First-principles data

At the DFT (r2SCAN) level, Ge at the (20-21)[1-210] symmetric tilt grain boundary in hcp Ru (substituting on the most compressed Ru site, one solute atom per 0.72 nm²) (remark: this method missed its lab check) shows an impurity segregation energy with respect to the substitutional position in bulk Ru (negative = attractive) of -0.16 eV.

At the r²SCAN on r²SCAN+rVV10 geometries level, a W atom (in C5O5W; bonded to 5 C, and to 2 Ta of the surface) of reacted W(CO)6 (split into C5O5W (on Ta) and CO (on Ta)) on clean Ta(110) surface (coverage 0.81 per nm²) (remark: other products may be lower) shows a ground-state Bader charge of W of 1.25 e, an atoms-in-molecules (AIM) charge on W with the core vacancy present and its charge counted of 0.84 e and an increase in the adsorbate's Bader electron population with the core hole (an overestimate of the charge transfer) of 1.04.

According to r²SCAN on r²SCAN+rVV10 geometries, the reaction Al-O + NH3 → Al-NH2 + H-O of one molecule with one Al-O bond in non-crystalline Al2SiO5 (at one 1.7 Å bond picked for a low transition state, with the attacked Al bonded to 4 O, and the leaving O to 2 Al at an angle of 126° to the bond) (remark: barely checked against measurements; a learned potential made the glass; other bonds change too; probably about 0.2 eV too low, to judge by coupled cluster on molecules; the search is unsure in glasses with a metal; includes the molecule's move from another atom, where it may react more easily; the attacked bond doesn't fully break) has an activation energy Ea from the lowest-energy pre-reaction state at the bond of 0.75 eV.

According to LAK with a full core hole on r²SCAN geometries, an O atom (of a hydroxyl; neighbours In at 2.12 Å (which has 5 O), In at 2.14 Å (5 O), In at 2.63 Å (6 O); H at 0.991 Å; 0.99 Å from the defect) at interstitial H (charge +1; as a hydroxyl; nearest metals Ga at 2.6 Å, In at 2.7 Å, In at 2.8 Å, In at 2.9 Å and Zn at 3.3 Å) in a-InGaZnO (In:Ga:Zn = 5:1:6) (1 eV broadening, energy scale calibrated to ZnO's measured peak) (remark: such values missed their lab check; a learned potential made the glass) has an O K-edge onset energy (σ = 0.25 Mb) of 533.36 eV, an O K-edge XAS centroid (528–548 eV) of 539.25 eV, an oxygen K-edge absorption peak energy (1st of 3 peaks) of 534.4 eV, an O K-edge photoabsorption peak location (no. 2 of 3) of 538.3 eV and an O K-edge XANES peak position (peak 3 of 3) of 545.4 eV.

According to r²SCAN+rVV10, La-doped polar orthorhombic HfO2 (Pca2₁) with La on 6.25% of cation sites and charge-compensating vacancies on 1.56% of O sites ((111) film at 0% biaxial strain, one quasi-random Hf30La2O63 cell, uniform polarization reversal with oxygen crossing the cation planes, through Pbcm) (remark: not checked against measurements) has a polarization switching barrier of 153.5 meV per formula unit, an energy difference between the reversed and initial states at fixed dopant positions of 5.9 meV per formula unit, a ferroelectric polarization Ps along c, half of the total reversal 2P_s of 66.4 μC cm⁻² and an out-of-plane spontaneous polarization of 38.6 μC cm⁻².

At the DFT-PBEsol level, Bi/Na-substituted SrZrO3 in the perovskite structure (1 Sr-site Bi and 1 Sr-site Na per 8 f.u.) (lowest arrangement found, stress-free, space group P1, pseudocubic axes a ≤ b ≤ c, single domain at 0 K and fixed strain) (remark: not checked against measurements; functionals give different space groups; seems to include a switch that may be irreversible; the cell is polar, so this may be a frozen ferroelectric's response) shows a c-axis relative permittivity between −1 and +1 MV/cm of 124, an induced polarization at 1 MV/cm in the stiffer direction along the c axis of 4.29 μC cm⁻², a stored energy density U for a 1 MV/cm field in the less polarizable sense of the c axis of 2.06 J/cm³, a field-induced polarization at 1 MV/cm along c (softer field polarity) of 17.49 μC cm⁻² and a stored energy density at 1 MV/cm along c (softer field polarity) of 2.23 J/cm³.

According to hybrid DFT (HSE06), a Zr-on-Hf substitution adjacent to a W-on-Hf substitution in monoclinic HfO2 (charge 0, spin 1, about C1 symmetry, nucleus: Hf with 7 O at 2.04 to 2.24 Å, 3.4 Å from the atom with the most spin) has a N↑ − N↓ in the atom's Voronoi cell of 0.003 electrons and a Nd↑ − Nd↓ in the atom's PAW sphere of 0.002 electrons.

At the LC-ωPBE-D3(BJ)/SMD//B3LYP-D4 level, the aqueous cleavage of the Si-O bond of SiF3-OHf(OH)3 (a cluster model of a silicate of Hf) by H3PO4 (3 further explicit waters, etchant at 1 mol/L, associative path) (remark: this method missed its lab check; the change with temperature is unreliable; the metal has fewer neighbors than in many solids, so may react far more easily than its film; the metal may hold too few waters; forms with a further bridge, which can be much lower, were left out) shows a lg(k/s⁻¹) per bond from Eyring theory at 80 °C and c(etchant) = 1 mol/L of 4.0 and a lg(k/s⁻¹) per bond from Eyring theory at 160 °C and c(etchant) = 1 mol/L of 5.9.

According to DFT (r2SCAN), an O atom (bonded to 3 Ga; 2.23 Å from the defect) at interstitial H (charge -1; as H on metal; nearest metals Ga at 1.7 Å, Ga at 1.8 Å, Ga at 2.6 Å, Ga at 2.9 Å and Ga at 3.2 Å) in amorphous Ga2O3 (a-Ga2O3) (remark: such values missed their lab check; a learned potential made the glass; usually not the lowest form at this charge) has an oxygen-17 quadrupolar coupling C_Q of 5.08 MHz and a ηQ of 0.04.

According to transition-state theory on rev-vdW-DF2//r²SCAN+rVV10, the reaction O-SiMe3* + [AlMe2(OiPr)]2 → O-Al2Me3(OiPr)2* + SiMe4 (inhibitor's displacement; following O-H* + SiMe3(NMe2) → O-SiMe3* + HNMe2; the grafted Si is bonded to one O of the surface) on hydroxyl-terminated α-Al2O3(0001), 15.3 bridging OH per nm² (1.37 nm² cell) (remark: not checked against measurements) has a common logarithm of the rate constant in s⁻¹ for the adsorbed reactant to cross the barrier at 100 °C of -37.5, a common logarithm of the rate constant in s⁻¹ for the adsorbed reactant to cross the barrier at 200 °C of -27.0, a common logarithm of the rate constant in s⁻¹ for the adsorbed reactant to cross the barrier at 300 °C of -20.1 and a common logarithm of the rate constant in s⁻¹ for the adsorbed reactant to cross the barrier at 400 °C of -15.2.

At the DFT (r2SCAN) level, a Zn atom (bonded to 5 O; to 4 O without the defect; 2.46 Å from the defect) at interstitial H (charge +1; as a hydroxyl; nearest metals Ga at 2.3 Å, Ga at 2.4 Å, Zn at 2.5 Å, Zn at 2.9 Å and Ga at 3.1 Å) in a-InGaZnO (In:Ga:Zn = 1:3:2) (remark: such values missed their lab check; a learned potential made the glass; includes a lasting rearrangement of the glass; the sign means little, as η is near 1) shows a nuclear quadrupole coupling constant C_Q of ⁶⁷Zn of 8.3 MHz and a ηQ of 0.95.

At the DFT (r2SCAN) level, the recoil ejection of O from the surface of initially bare TiN(100) with 1.4 O_N substitutions per nm² (kick along the outward normal to the O atom, which has 5 O-Ti bonds to the surface and lies 0.14 Å below the highest atom, 0.71 nm² cell at 0 K) shows a mean length of its O–Ti bonds with the surface prior to the kick of 2.21 Å, an atoms-in-molecules (AIM) charge on the kicked O before the impulse of -1.42 e and an average QTAIM charge of the Ti atoms directly bonded to it before the impulse of 1.76 e.

According to transition-state theory with Eckart tunneling on PBE0-D3(BJ)//ωB97X-D3(BJ), the gas-phase ligand exchange GeH(CH2CH3)3 + Zn(C2H5)2 → Ge(CH2CH3)4 + ZnH(C2H5) (remark: not checked against measurements) has a base-10 logarithm of the limiting high-pressure rate constant k∞ in cm³ molecule⁻¹ s⁻¹ at 100 °C of -35.0, a base-10 logarithm of the limiting high-pressure rate constant k∞ in cm³ molecule⁻¹ s⁻¹ at 200 °C of -31.0, a base-10 logarithm of the limiting high-pressure rate constant k∞ in cm³ molecule⁻¹ s⁻¹ at 300 °C of -28.4 and a base-10 logarithm of the limiting high-pressure rate constant k∞ in cm³ molecule⁻¹ s⁻¹ at 400 °C of -26.5.

According to hybrid DFT (HSE06), a near-interface Ge vacancy, HfO2/SiO2 on (001) Si0.5Ge0.5 strained to the Si lattice (1.7 Å into the Si0.5Ge0.5 from interface 1, the upper (001) face of Si0.5Ge0.5 against SiO2, at a site bonded to 4 Si) (remark: one site in one model; the defect moves or rebonds away from this site; this method missed its lab check) has a Fermi contact coupling of 29Si at the atom carrying the most spin, charge state +1 of -256.7 MHz.

At the DFT-PBEsol level, the band of the Si-O stretch of O bonded to Ga and Si (mixed with the Ga-O stretch of O bonded to Ga and Si; one mode per cell) at the reacting site before the step O-H* + O-SiH3* → (O)2SiH2* + H2 (earlier: SiH3(NiPr2) binds at O-H and loses NiPr2 as HNiPr2) on amorphous InGaZnO4 with 6.9 OH per nm² (1.2 nm² cell) (remark: one small patch, and a learned potential made the glass) shows an average length of the stretching bonds of 1.632 Å.

At the hybrid DFT (HSE06) level, fluorine substituting for oxygen in amorphous gallium zinc oxide with Ga:Zn = 5:1 (at an O site originally bonded to Ga at 1.90 Å, Ga at 1.92 Å, Zn at 2.01 Å, Zn at 2.12 Å) (remark: a learned potential made the glass; not checked against measurements; one site in one model; includes a lasting rearrangement of the glass) shows a reaction energy ΔE for V_O (charge 0) + ½F2 → filled site (charge +1) with EF at the conduction band minimum (negative if favourable) of -4.28 eV.

According to TASK on r²SCAN geometries, F-43m GaP with [Be_Ga] = 1.5×10²¹ cm⁻³ (6.25% of Ga sites) (periodic array of neutral dopants, at the undoped r2SCAN lattice, no spin-orbit coupling) (remark: not checked against measurements) has an EV − EF of 0.346 eV and a conduction band minimum relative to the Fermi level of 2.707 eV.

According to PBE0-D3(BJ)/SMD//B3LYP-D4, the process HCl + Sn(OH)(CH3)2(OSn(OH)2(CH3)) → SnCl(OH)(CH3)2 + Sn(OH)3(CH3) in the aqueous phase (undissociated molecules at 1 mol/L in pure water, no explicit solvent) (remark: checked against only a few measurements) has a G(products) − G(reactants) at 25 °C of -82.0 kJ mol⁻¹.

At the DFT (r2SCAN) level, interstitial B at the Si-terminated NiSi2(111) ∥ Ta-terminated WC-prototype TaN(0001) coincidence interface (one solute atom per 0.88 nm², matched at 7:12 surface cells, rotated by 10.9°, TaN strained by -1% and -1%) (remark: this method missed its lab check; an idealized interface, with no sites tried inside the TaN; the fracture surfaces are metastable; the host has moments that may be an artifact; the conductor would break within itself first; a host atom has crossed to the other face) shows a change in Griffith work of interfacial separation per solute atom (Rice-Wang, negative if embrittling), solute on the TaN fracture surface of -0.81 eV and a change in interfacial work of separation ΔW_sep per area, solute on the TaN side after fracture of -0.15 J/m².

According to DFT (r2SCAN), La_Pd substitutional defect in amorphous Pd80Si20 (mean over sites) (remark: a learned potential made the glass) has a Bader charge of La of 1.50 e, a Bader region volume of the La atom of 18.1 Å^3, an on-site magnetic moment of La of 0 μ_B and a shortest La–X distance (X = any atom) of 2.77 Å.

At the PBE0-D3(BJ)//ωB97X-D3(BJ) level, the gas-phase ion-pair formation e⁻ + CoCp(CO)(py) → CoCp(py)⁻ + CO⁺ + e⁻ (py: pyridine) (remark: not checked against measurements; the double hybrid and the other functionals disagree; a ground state's spin is unsure) shows a 0 K thermochemical threshold energy of 14.57 eV.

At the B2GP-PLYP-D3(BJ)//ωB97X-D3(BJ) level, gaseous CoCl2(thf) (name: dichloro(tetrahydrofuran)cobalt) (remark: not checked against measurements) shows a VIE of 9.42 eV, an IP_ad of 8.90 eV, a VEA of 1.48 eV, an adiabatic EA (anion relaxes to weakly associated fragments) of 1.96 eV and a vertical photodetachment energy of the anion (loosely associated fragments) of 3.14 eV.

According to hybrid DFT (HSE06), Sc on Si's site next to interstitial C in 4H-SiC (P63mc) (in its lowest form at each charge) (remark: not checked against measurements) has a trap level Et − Ev (0/-1) of 2.04 eV, a pressure coefficient of the energy separation from the VBM up to the (0/-1) level of 1 meV/GPa and a rate of change with pressure of EC − ET for the (0/-1) level of 2 meV/GPa.

According to HISS, a Co-on-In substitution in bixbyite In2O3 (on the In site with 6 O neighbours at a mean 2.18 Å, net spin 3 μB at charge +1 and 4 μB at charge 0, in a metastable form at charge +1) (remark: such values missed their lab check) has a vertical PL energy, conduction band electron captured by the defect at q = +1 of 1.76 eV.

At the RPBE//rev-vdW-DF2 level, the reaction HfH(cyclo[CCHCHCHCH])(NH)* → HfH(cyclo[CCHCHCHCH])* + NH* on Hf/N-terminated HfN(100) (remark: this method puts whole depositions too far uphill) shows a reaction energy for separately adsorbed reactants and products of 1.75 eV.

At the LAK on r²SCAN geometries level, an H atom (of a hydroxyl; nearest O at 0.989 and 1.72 Å; its O has Ga at 1.91 Å (which has 4 O), Zn at 2.19 Å (4 O), In at 2.37 Å (6 O)) at interstitial H (charge +1; as a hydroxyl; nearest metals Ga at 2.3 Å, Zn at 2.3 Å, Ga at 2.4 Å, Ga at 2.5 Å and In at 2.8 Å) in a-InGaZnO (In:Ga:Zn = 1:4:1) (remark: such values missed their lab check, which had only other elements; a learned potential made the glass) shows a ²H quadrupolar coupling constant (C_Q) of 0.213 MHz and a ηQ of 0.04.

At the r²SCAN+rVV10 level, the etch step (*Si)2(*SiH)Si• + HCl(g) → (*Si)2(*SiH)SiCl + H(g) (the dangling bond taking Cl from HCl) on (2×1) Si(100) with one hydrogen atom chemisorbed on each atom of the surface dimers (1.18 nm² cell) shows a d(Si–Cl) of the new bond in the product of 2.08 Å.

According to hybrid DFT (HSE06), a Co-on-Ti substitution in tetragonal O3SrTi (I4/mcm, no. 140) (charge +1, spin 1, about C1 symmetry, nucleus: Ti with 6 O at 1.84 to 2.11 Å, 3.96 Å from the atom with the most spin) (remark: not checked against measurements; a lower, rearranged state exists; some of the distortion may be the host's own) has a CQ(⁴⁷Ti) of 16.6 MHz and a quadrupolar asymmetry parameter ηQ of 0.15.

According to HSE06 on r²SCAN geometries, an O atom (bonded to 1 Ga and 3 Zn; to 4 Zn without the defect; 2.78 Å from the defect) at an O vacancy (charge 0; the missing O was bonded to 2 Ga and 2 Zn; nearest metals Ga at 1.2 Å, Ga at 1.6 Å, Zn at 2.4 Å, Zn at 2.4 Å and Zn at 3.4 Å) in amorphous gallium zinc oxide with an atomic Ga:Zn ratio of 1:1 (remark: such values missed their lab check; a learned potential made the glass) has an oxygen-17 quadrupolar coupling C_Q of -5.01 MHz.

According to r²SCAN+rVV10, Sc-doped polar orthorhombic Hf0.5Zr0.5O2 (Pca2₁) with Sc on 12.5% of cation sites and charge-compensating vacancies on 3.12% of O sites ((111) film at +2% biaxial strain, one quasi-random Hf14Zr14Sc4O62 cell, uniform polarization reversal with oxygen crossing the cation planes, through Pbcm) (remark: not checked against measurements; the polar phase is strongly distorted) has a polarization switching barrier of 148.3 meV per formula unit, an energy difference between the reversed and initial states at fixed dopant positions of -2.8 meV per formula unit, a ferroelectric polarization Ps along c, half of the total reversal 2P_s of 80.5 μC cm⁻² and an out-of-plane spontaneous polarization of 45.6 μC cm⁻².

At the HSE06 on r²SCAN+rVV10 geometries level, rutile TiO2 with 1 Gd_Ti and 1 H_i per 16-f.u. cell (lowest arrangement found, stress-free, space group P1) (remark: not checked against measurements; the rutile cell can't hold a distortion that may lower it; 4f levels left out) shows a calculated energy gap of 3.50 eV.

According to r²SCAN-D4/SMD//B3LYP-D4, the aqueous cleavage of the Ge-Si bond of Ge(SiH3)3-SiH3 (a cluster model of SiGe) by F⁻ with NH4⁺ (3 further explicit waters, etchant at 1 mol/L, its parts already together, an alternative to the lowest path found, direct path with no adduct) (remark: this method missed its lab check; ωB97M-V's barriers for Ge and SiGe are far above those from measured etch rates) has an activation free energy at 25 °C (largest rise from the reactants or any earlier minimum) of 194.5 kJ mol⁻¹.